A neutral missing molybdenum atom in orthorhombic TaW2Mo (space group Imm2) (36-site supercell, all Δμ = 0 relative to the elemental phases) was studied in PET-OMAD-S (machine-learned potential), where its energy of formation equals 3.84 eV.
A neutral Ta vacancy (site 1 of 2) in Ta2WSe2Te4 (space group P3m1) (36-atom cell, from the pure elements) was studied in MACE-MPA-0 (machine-learned potential) (remark: doubtful: it includes the strain energy of another functional's geometry), where its energy of formation equals 1.99 eV.
Within r²SCAN, a neutral missing selenium atom (site 2 of 2) in orthorhombic ordered ScSe0.8S0.2 (space group Immm) (30-site supercell, all Δμ = 0 relative to the elemental phases) is found to have an energy of formation of 3.97 eV.
Within PET-OMat-S (machine-learned potential), a neutral copper interstitial defect in trigonal ordered Cd0.5Hg0.5Te (space group P3121) (36-site supercell, all Δμ = 0 relative to the elemental phases) is found to have an energy of formation of 0.71 eV.
Within r²SCAN+rVV10, a neutral missing lanthanum atom in orthorhombic La2Ni9Si (space group Cmmm) (36-site supercell, all Δμ = 0 relative to the elemental phases) is found to have an energy of formation of 4.83 eV.
A neutral missing palladium atom in hexagonal HfPdSn (space group P63mc) (36-site supercell, all Δμ = 0 relative to the elemental phases) was studied in HSE (remark: doubtful: it includes the strain energy of another functional's geometry), where its energy of formation equals 2.38 eV.
Within r²SCAN, a neutral missing gold atom (site 4 of 7) in orthorhombic Au12In3Bi (space group Amm2) (32-site supercell, all Δμ = 0 relative to the elemental phases) is found to have an energy of formation of 0.17 eV.
Within r²SCAN, a neutral missing zirconium atom in tetragonal Sc2Zr2Ag (space group I4/mmm) (25-site supercell, all Δμ = 0 relative to the elemental phases) is found to have an energy of formation of 2.34 eV.
Within r²SCAN+rVV10, a neutral missing manganese atom in cubic TaMnFeSn (space group F-43m) (32-site supercell, all Δμ = 0 relative to the elemental phases) (remark: doubtful: the cells may differ in a second way, such as a distortion that only some of them made, so their differences needn't come from the stated change) is found to have an energy of formation of 0.96 eV.
A neutral As vacancy (site 8 of 8) in In3GaAl4As8 (space group Pm) (32-atom cell, from the pure elements) was studied in HSE (remark: doubtful: it includes the strain energy of another functional's geometry), where its energy of formation equals 3.42 eV.
A neutral missing oxygen atom (2-fold site) in rhombohedral SnZnGe2O6 (space group R3) (40-site supercell, all Δμ = 0 relative to the elemental phases) was studied in SevenNet-l3i5 (machine-learned potential) (remark: doubtful: a label or description may not fit the structure that was computed), where its energy of formation equals 1.24 eV.
A neutral lithium interstitial defect in haydeeite (MgH6Cu3O6Cl2) (36-site supercell, all Δμ = 0 relative to the elemental phases) was studied in GGA-PBEsol, where its energy of formation equals -1.69 eV.
A neutral C vacancy (next to 3 Hf and 3 Ta) in Hf2Ta3VC6 (space group C2/m) (36-atom cell, from the pure elements) was studied in HSE (remark: doubtful: it includes the strain energy of another functional's geometry), where its energy of formation equals 0.80 eV.
Within HSE, a neutral missing niobium atom in monoclinic Nb2RuSi2 (space group C2/m) (30-site supercell, all Δμ = 0 relative to the elemental phases) (remark: doubtful: it includes the strain energy of another functional's geometry) is found to have an energy of formation of 3.62 eV.
A neutral missing copper atom in tetragonal LaCuAuGe2 (space group I-4m2) (25-site supercell, all Δμ = 0 relative to the elemental phases) was studied in r²SCAN+SOC (remark: doubtful: it includes the strain energy of another functional's geometry), where its energy of formation equals 0.49 eV.
A neutral Hf vacancy in Hf2TiCN2 (space group P-3m1) (24-atom cell, from the pure elements) was studied in GGA-PBEsol, where its energy of formation equals 5.93 eV.